DFT results

DFT-PBEsol gives CsCl-type TlCa a density of electronic states g(E) within roughly 0.2 eV on either side of the Fermi level of 0.489 states/eV per atom, an average band velocity magnitude at EF of 9.080 10⁵ m/s, a Drude plasma energy ħω_p averaged over directions of 6.406 eV and a directionally averaged resistivity–mean free path product of 11.72 10⁻¹⁶ Ω m².
DFT-PBE gives orthorhombic ZrHf4C2N3 (Imm2, no. 44) a density of electronic states g(E) within roughly 0.2 eV on either side of the Fermi level of 0.268 states/eV per atom.
PBE+D3(BJ) gives hexagonal WTaAs2Cl2 (P-6m2, no. 187) (at 8 GPa) a density of electronic states g(E) within roughly 0.2 eV on either side of the Fermi level of 0.476 states/eV per atom.
LAK predicts that cubic AlFeCo2 (Fm-3m, no. 225) (remark: doubtful) has a density of electronic states g(E) within roughly 0.2 eV on either side of the Fermi level of 0.318 states/eV per atom and a spin polarization P close to the Fermi level of 7.97 %.
PBE+D3(BJ) gives trigonal WNbSe2Te2 (P3m1, no. 156) (biaxially strained by -1% in the (0001) plane) a density of electronic states g(E) within roughly 0.2 eV on either side of the Fermi level of 0.618 states/eV per atom, a strain energy per atom of 2.834 meV atom⁻¹ and an average in-plane stress (tensile positive) of -1.778 GPa.
DFT-PBE predicts that rhombohedral Al2RuBiO6 (R3, no. 146) (at 5 GPa) has a density of electronic states g(E) within roughly 0.2 eV on either side of the Fermi level of 0.422 states/eV per atom, a spin polarization P close to the Fermi level of -93.59 % and a largest local magnetic moment (spin contribution) of 0.728 Bohr magnetons.
DFT-PBEsol gives a sheet of MoNbS3Se a density of electronic states g(E) within roughly 0.2 eV on either side of the Fermi level of 0.468 states/eV per atom.
RPBE predicts that hexagonal ZrC (P63mc, no. 186) (remark: doubtful) has a density of electronic states g(E) within roughly 0.2 eV on either side of the Fermi level of 0.067 states/eV per atom.
DFT-r2SCAN predicts that tetragonal Al2PtRh (P4/mmm, no. 123) (biaxially strained by -1.5% in the (001) plane) has a density of electronic states g(E) within roughly 0.2 eV on either side of the Fermi level of 0.474 states/eV per atom, an average band velocity magnitude at EF of 5.101 10⁵ m/s, a strain energy per atom of 7.240 meV atom⁻¹ and an average in-plane stress (tensile positive) of -4.918 GPa.
DFT-PBE predicts that monoclinic WPtS4 (P2/m, no. 10) has a density of electronic states g(E) within roughly 0.2 eV on either side of the Fermi level of 0.472 states/eV per atom.
DFT-PBEsol predicts that rhombohedral OsNbLi2O6 (R3, no. 146) has a density of electronic states g(E) within roughly 0.2 eV on either side of the Fermi level of 0.580 states/eV per atom.
DFT-PBE predicts that tetragonal PdCo2Fe (P4mm, no. 99) ((110)-plane biaxial strain: +3.6%, cell clamped out of plane) has a density of electronic states g(E) within roughly 0.2 eV on either side of the Fermi level of 0.933 states/eV per atom, an average band velocity magnitude at EF of 3.191 10⁵ m/s, a spin polarization P close to the Fermi level of -64.15 %, a largest local magnetic moment (spin contribution) of 2.895 Bohr magnetons and an average in-plane stress (tensile positive) of 11.77 GPa.